Calculated properties

[PET-MAD-S 1.6 (machine-learned potential)] GeCSi10 (Cm, #8), shear strain of +3.38% between the [010] and [001] directions: energy relative to the unstrained cell = 3.011 meV/atom, shear stress = 1.540 GPa
[WC] MgCdZnS3 (P3m1): formation energy = -1.0 eV per atom